Computed values

r2SCAN+SOC predicts that Ag$_7$Zn$_2$Ga$_2$ in Imm2 has a density of states within about 0.4 eV of the Fermi level of 0.244 states/eV per atom. LDA predicts that MgY$_3$N in Pm-3m has a density of states within about 0.4 eV of the Fermi level of 0.920 states/eV per atom. GGA-PBEsol predicts that Sr$_2$PdNiAs$_4$ in Pm has a volume of 20.5 Å³/atom. vdW-DF-cx predicts that an Y$_2$VAsO$_8$(100) slab in I-4m2 (t$_{film}$ = 10.6 Å) has a calculated band gap of 3.21 eV. HSE06 predicts that the (100) surface of FeRh2Sn in I4/mmm (8.2 Å film) has a work function of 4.36 eV. GGA-PBEsol predicts that a Te dopant on a S site (TeS) in Al$_2$SSe$_2$ in I4$_1$md (1 out of 6) has a calculated widest gap near the Fermi level of 2.317 eV and a calculated gap between filled and empty levels of 2.317 eV. LDA predicts that the (100) surface of CsTlCu2Cl4 in I222 (18.4 Å film) has an electron affinity of 3.04 eV. GGA-PBEsol predicts that a Cd$_4$ZnS$_4$Te(100) slab in I-4m2 (t$_{film}$ = 4.1 Å) has a surface energy of 0.32 J/m2. HISS gives a Fe dopant on a Ni site (FeNi) in Ni$_2$Mn$_3$O$_8$ in C2/m (1 out of 8) a calculated gap between filled and empty levels of 2.332 eV, a net spin moment of the cell of 18 μB and a largest spin moment on one atom of 3.538 μB. optB88-vdW gives a sheet of HfZrS2Se2 in Pm (2 layers) (remark: doubtful) an ionization potential of 6.19 eV. GGA-PBEsol predicts that an Y dopant on a Sc site (YSc) in ScInGe$_2$O$_7$ in C2 (1 out of 4) has a substitution energy of -0.40 eV. GGA-PBEsol predicts that Be$_2$Zn$_5$Hg$_3$Te$_{10}$ in Pm has an electron effective mass of 0.06 m_e. PBEsol0 gives a Rh dopant on an Al site (RhAl) in Ta$_3$Al$_2$C in P4$_1$32 (1 out of 8) a calculated gap between filled and empty levels of 0.027 eV. r²SCAN predicts that Sb substituting for Sn in SrMgAlSn2 in I-4m2 (1 in 10) has a density of states within about 0.4 eV of the Fermi level of 0.314 states/eV per atom. HSE06 gives Ca$_2$Tl$_2$S$_2$BrCl in Pm a calculated band gap of 3.18 eV. r²SCAN gives MgPb7Se4S4 in Cm a volume of 27.1 Å³/atom.